compound & case & functional & remark & Bader charge of the Sn atom (in the top atomic layer) [e] & Bader charge of the Sn atom (in the second atomic layer) [e] & Bader charge of the Sn atom (in the third atomic layer) [e] & Bader charge of the Sn atom (in the fourth atomic layer) [e] & Bader charge of the Sn atom (in the fifth atomic layer) [e] \\
\hline
clean AlN(112̄0) surface & neutral Sn atom on Al's site, slab area 1.07 nm² per cell & r2SCAN+rVV10 & the reference has a trapped carrier, so it depends on that one's depth; charges from the smooth valence density & 1.49 & 1.95 & 1.96 & 1.98 & 1.97 \\